Computed values

## Fe9PtPd2 (P-3m1), (0001) surface, 6.4 Å film
r2SCAN meta-GGA results
remark: doubtful: it includes the strain energy of another functional's geometry
surface energy per unit area: 1.99 J m-2

## Zr2NbRh (No. 123), (110) face, 11.6 Å film
r2SCAN meta-GGA results
surface energy per unit area: 1.92 J m-2

## CaMgGa2 (Fm-3m), (110) surface, 12.2 Å film
DFT (PBEsol) results
surface energy per unit area: 0.74 J m-2

## Ru3Co2Ni (No. 156), (11-20) face, 6.6 Å film
MACE-MPA-0 (machine-learned potential) results
surface energy per unit area: 2.62 J m-2

## HfZrBiSb (No. 164), (11-20) face, 6.2 Å film
DFT (PBEsol) results
surface energy per unit area: 1.30 J m-2

## DyCuSi (No. 194), (11-20) face, 4.1 Å film
MACE-MPA-0 (machine-learned potential) results
surface energy per unit area: 1.46 J m-2

## Mn2CoAl2B2 (No. 65), (100) face, 7.1 Å film
r2SCAN+rVV10 results
remark: doubtful: it includes the strain energy of another functional's geometry
surface energy per unit area: 2.96 J m-2

## Pb2SnS3 (No. 59), (010) face, 12.4 Å film
DFT-LDA results
remark: doubtful: it includes the strain energy of another functional's geometry
surface energy per unit area: 0.37 J m-2

## MgFe6Ge6 (P6/mmm), (10-11) surface, 7.5 Å film
r2SCAN meta-GGA results
remark: doubtful
surface energy per unit area: 1.33 J m-2

## Pt4Pd3 (No. 71), (100) face, 5.5 Å film
DFT-LDA results
remark: doubtful: it includes the strain energy of another functional's geometry
surface energy per unit area: 2.66 J m-2

## BaRu2Ge2 (No. 70), (100) face, 7.9 Å film
AM05 results
remark: doubtful: it includes the strain energy of another functional's geometry
surface energy per unit area: 1.44 J m-2

## GaAl2As3 (No. 36), (010) face, 10.4 Å film
HSE06 hybrid DFT results
surface energy per unit area: 0.67 J m-2

## SrIr2In2 (No. 129), (100) face, 6.7 Å film
PET-MAD-S 1.6 (machine-learned potential) results
surface energy per unit area: 1.06 J m-2

## Au (gold) (No. 166), (0001) face, 7.1 Å film
PBEsol+D3(BJ) results
remark: doubtful: it includes the strain energy of another functional's geometry
surface energy per unit area: 1.69 J m-2
experiment: Au (Fm-3m): mean surface energy 1.4 J/m² (solid-vapor)

## ordered ScAs0.5Sb0.5 (No. 166), (11-20) face, 3.9 Å film
DFT (PBEsol) results
surface energy per unit area: 1.10 J m-2

## Sc6GeSe2S3 (No. 12), (010) face, 11.2 Å film
HSEsol results
remark: doubtful: it includes the strain energy of another functional's geometry
surface energy per unit area: 1.00 J m-2